{"compound": "In₃Sb₂As", "space_group": "P3m1, no. 156", "system": "shear strain of +2.25% between the [0001] and [112̄0] directions", "method": "SevenNet-0 (machine-learned potential)", "energy relative to the unstrained cell [meV/atom]": 0.652, "shear stress [GPa]": 0.271}
{"compound": "NaSH", "space_group": "Pbcm, no. 57", "method": "DFT (PBEsol)", "density [g/cm³]": 1.888, "mean distance to the nearest neighbour [Å]": 1.838, "lattice constant a [Å]": 3.697, "lattice constant b [Å]": 7.136, "lattice constant c [Å]": 7.475, "mean distance from the S site to its first shell of neighbours [Å]": 1.366, "observed": "NaSH (rhombohedral, R-3m): density = 1.79 g/cm³"}
{"compound": "NaRb₃H₄", "space_group": "Pmmm, no. 47", "system": "[010] axis strained uniaxially by +1%", "method": "DFT-LDA", "volume [Å³/atom]": 21.8}
{"compound": "InGa₃N₃Sb", "space_group": "Pmm2, no. 25", "system": "[100] axis strained uniaxially by +0.8%", "method": "GFN1-xTB (tight binding)", "energy relative to the unstrained cell [meV/atom]": 0.285, "uniaxial stress, positive in tension [GPa]": 0.439}
{"compound": "MoSTe", "space_group": "R3m, no. 160", "method": "r2SCAN meta-GGA", "density [g/cm³]": 6.361, "mean distance to the nearest neighbour [Å]": 2.526, "lattice constant a [Å]": 3.370, "lattice constant c [Å]": 20.36, "mean distance from the Mo site to its 3 nearest neighbours [Å]": 2.433}
{"compound": "SiGe", "space_group": "Cm, no. 8", "method": "PET-OMAD-S (machine-learned potential)", "volume [Å³/atom]": 21.2}
{"compound": "LiCaGaP₂", "space_group": "I4̄m2, no. 119", "method": "PET-OMat-S (machine-learned potential)", "elastic constant C11 [GPa]": 134.1, "elastic constant C12 [GPa]": 10.01, "elastic constant C13 [GPa]": 21.96, "elastic constant C33 [GPa]": 109.5, "elastic constant C44 [GPa]": -6.28}
{"compound": "TiMoN₂", "space_group": "P3̄m1, no. 164", "system": "biaxial ε∥ = +1.5%, (0001) plane", "method": "r2SCAN meta-GGA", "volume [Å³/atom]": 10.1}